Simulation summary

magnesium tetraboride (MgB4) [#62], at 600 K by r2SCAN meta-GGA → median free path (heat carriers) 6.9 nm, median speed (heat carriers) 5.9 km/s, median lifetime (heat carriers) 1.0 ps
β-MoSi2 [P6222], at 300 K by r2SCAN meta-GGA → median free path (heat carriers) 48 nm, median speed (heat carriers) 4.6 km/s, median lifetime (heat carriers) 9.7 ps
cation-ordered wurtzite Zn3WN4, at 300 K by r2SCAN meta-GGA → median free path (heat carriers) 210 nm, median speed (heat carriers) 2.8 km/s, median lifetime (heat carriers) 59 ps
CoTeO4 [#10], at 600 K by r²SCAN+U+rVV10 → median free path (heat carriers) 15 nm, median speed (heat carriers) 3.8 km/s, median lifetime (heat carriers) 3.7 ps